Calculated properties

LuVF6 [C2/m] by r2SCAN+U → average volume per atom 16.2 Å³ per atom
KAgTeCl6 [P312] by r2SCAN+rVV10 → average volume per atom 29.6 Å³ per atom
RbAgPuCl6 [P-31c] by r2SCAN+U → average volume per atom 33.8 Å³ per atom
NbCo [Pnma] by r²SCAN → average volume per atom 14.3 Å³ per atom
C9H14O5 [P21] by r2SCAN+rVV10 → average volume per atom 8.4 Å³ per atom
Ba3GaO [Pnma] by r2SCAN+rVV10 → average volume per atom 31.1 Å³ per atom
V4Mn5Fe [P4/mmm] by r²SCAN → average volume per atom 13.1 Å³ per atom
NpPtPH [P3m1] by r²SCAN → average volume per atom 15.2 Å³ per atom
Hf2Zr3Co2 [C2/m] by r²SCAN → average volume per atom 19.2 Å³ per atom
YAg8In3 [P3m1] by r²SCAN → average volume per atom 20.0 Å³ per atom
FeRh9Ga2 [P4/mmm] by r²SCAN → average volume per atom 13.7 Å³ per atom
Sc9Zr4Al11 [Cmmm] by r²SCAN → average volume per atom 19.8 Å³ per atom
CoHF3 [P21/c] by r2SCAN+U+rVV10 → average volume per atom 10.3 Å³ per atom
K3Tb3HfS8 [R-3m] by r2SCAN+rVV10 → average volume per atom 26.5 Å³ per atom
Ca4AuBi2 [R-3m] by r2SCAN+rVV10 → average volume per atom 30.4 Å³ per atom
Hf4InSnC2 [P-6m2] by r²SCAN → average volume per atom 17.4 Å³ per atom
Rb2CrBr2Cl2 [Cmce] by r2SCAN+U+rVV10 → average volume per atom 30.3 Å³ per atom
Sc2IrAu [P4/mmm] by r²SCAN → average volume per atom 17.9 Å³ per atom
Sr3Pd4Al7 [C2/m] by r²SCAN → average volume per atom 21.2 Å³ per atom
Rb2CN2 [C2/m] by r²SCAN → average volume per atom 20.6 Å³ per atom
K2CuCr2O8·2H2O [P-1] by r2SCAN+U → average volume per atom 12.1 Å³ per atom
LaYRu [P-62m] by r²SCAN → average volume per atom 25.6 Å³ per atom
TlNpSnCl6 [P-31c] by r2SCAN+U → average volume per atom 34.6 Å³ per atom
La6NiCl11 [C2/m] by r2SCAN+rVV10 → average volume per atom 27.4 Å³ per atom